Pt3Al (space group P-6m2, No. 187), on the lattice of Au3Al
functional: r2SCAN meta-GGA
mean nearest-neighbor separation: 2.674 angstrom
mean Pt-site bond distance (CN = 12): 2.939 angstrom

ScRh2Si2 (space group Fmmm, No. 69)
functional: LAK
near-Fermi-level density of states (DOS, window half-width ≈ 0.4 eV): 0.386 states/eV per atom

BN (space group F-43m, No. 216), +1.2% uniaxial strain along [001]
functional: PET-MAD-S 1.6 (machine-learned potential)
mean κ_lat (T = 300 K): 828.9 W/(m K)
phonon thermal conductivity κph in the plane normal to c at 300 K: 820.6 W/(m K)
lattice thermal conductivity in the c direction at 300 K: 845.4 W/(m K)
orientation-averaged phonon thermal conductivity at 300 K for isotopically pure material: 1660 W/(m K)
lab value: unstrained BN (cubic, F-43m): thermal conductivity = 6 W/(cm K) (300 K), thermal conductivity = 760 W/(m K) (300 K); unstrained BN (zincblende, F-43m): thermal conductivity = 7.4 W/(cm K)

Ir2Au (space group I4/mmm, No. 139), on the lattice of Ir2Pt
functional: GGA-PBEsol
resistivity ρ at 300 K: 10.8 μΩ cm

HfZrSSe2Te (space group P1, No. 1)
functional: r2SCAN+D3(BJ)
density: 6.120 g/cm³
mean nearest-neighbor separation: 2.640 angstrom
lattice constant a: 7.453 angstrom
cell length b: 7.454 angstrom
c-axis lattice parameter: 7.569 angstrom
average bond length from Zr to its 6 closest atoms: 2.711 angstrom

GaAl2PSb2 (space group P3m1, No. 156)
functional: HSE06 hybrid DFT
computed direct band gap: 0.192 eV

HfSe2 (space group I-42d, No. 122)
functional: r2SCAN meta-GGA
min. optical phonon freq. at Γ (imag. as negative): 50.86 cm-1
average high-frequency dielectric constant: 5.224
long-wavelength refractive index n∞ averaged over polarisation directions: 2.286
birefringence (ne − no): 0.102
lab value: HfSe2 (CdI2 type, P-3m1): electronic permittivity = 8.05 (in the basal plane, 298 K, infrared reflectance); HfSe2 (P-3m1): refractive index = 2.84

NiCrF6 (space group R-3, No. 148)
functional: GGA-PBEsol
remark: not the ground state; without LO-TO splitting
top zone-centre optical mode: 557 cm-1

TiCu5 (space group F-43m, No. 216)
functional: MACE-MPA-0 (machine-learned potential)
ΔEf: -0.02 eV atom⁻¹

ZrAuIn2 (space group P4/mmm, No. 123)
functional: GGA-PBEsol
ΔEf: -0.43 eV atom⁻¹

SrPbCu4O4 (space group I-4m2, No. 119)
functional: TM
remark: doubtful: the cell isn't fully relaxed
ΔEf: -1.00 eV atom⁻¹

Pb2GaNbO6 (space group P4/mmm)
functional: MACE-MPA-0 (machine-learned potential)
ΔEf: -1.95 eV atom⁻¹

Sc2HfRu2 (space group P-3m1, No. 164)
functional: GGA-PBEsol
min. optical phonon freq. at Γ (imag. as negative): 123.0 cm-1

Li3N (space group Pm-3m, No. 221), +3% uniaxial strain along [001], other dimensions held
functional: GGA-PBEsol
mean nearest-neighbor separation: 1.943 angstrom
minimum distance from Li to its nearest neighbors: 1.928 angstrom
maximum distance from Li to its first-shell neighbors: 1.986 angstrom

Sr2CdBiSb (space group Cmc2_1, No. 36)
functional: r2SCAN meta-GGA
min. optical phonon freq. at Γ (imag. as negative): 44.51 cm-1

In3GaAlAs2Sb3 (space group Cm, No. 8)
functional: MACE-MPA-0+D3(BJ) (machine-learned potential)
compression modulus: 52 GPa

Zn2TiO4 (space group Fd-3m, No. 227)
functional: HSE06 hybrid DFT
computed band gap: 5.15 eV
lab value: optical gap = 3.44 eV (cubic inverse spinel, direct Tauc plot, phase assigned within multiphase powder, diffuse reflectance Tauc plot)

ordered GaP0.8Sb0.2 (space group R3m, No. 160)
functional: HISS
computed band gap: 0.88 eV

Mg3Ti2Ru (space group P4/mmm, No. 123), on the lattice of Mg3Sc2Ru
functional: PBEsol+DMFT
largest paramagnetic-state d-shell local moment at long times: 0.354 μB
maximum equal-time d-shell moment: 1.702 μB
quasiparticle mass renormalization: 1.278

HfNi3Zn4 (space group I4/mmm, No. 139)
functional: HSE06 hybrid DFT
near-Fermi-level density of states (DOS, window half-width ≈ 0.2 eV): 0.242 states/eV per atom

Ga4PAs2Sb (space group Amm2, No. 38)
functional: HSE06 hybrid DFT
CBM effective mass: 0.07 mₑ

V2GaC (space group R3m)
functional: GGA-PBEsol
remark: without LO-TO splitting
top zone-centre optical mode: 723 cm-1

ordered AlP0.75As0.25 (space group Amm2, No. 38)
functional: r2SCAN meta-GGA
ΔEf: -0.71 eV atom⁻¹

WRu3Si4 (space group R3, No. 146), +2.25% shear strain between [11-20] and [1-100]
functional: r2SCAN+SOC
near-Fermi-level density of states (DOS, window half-width ≈ 0.2 eV): 0.523 states/eV per atom
strain energy: 2.582 meV per atom
shear stress τ: 2.735 GPa